A surface Mg atom (bonded to 5 O, and to Al of the adsorbate; 0.1 Å below the adsorbate-free surface's top heavy atom; one of 2 alike) beside the adsorbed product of the step AlMe3 → AlMe2* + Me* on clean MgO(100) (surface coverage 0.71 nm⁻²) was studied in r2SCAN ΔSCF on r2SCAN+rVV10 geometries (remark: its lab check passed, but had no case like this; the product may have lower forms), where its ΔE_B(Mg 2p3/2) relative to the substrate line equals 0.45 eV, its initial-state term of ΔE_B(Mg 2p3/2) relative to the substrate line equals 0.43 eV and its core-hole screening contribution to the Mg 2p3/2 BE shift relative to the substrate signal equals 0.02 eV.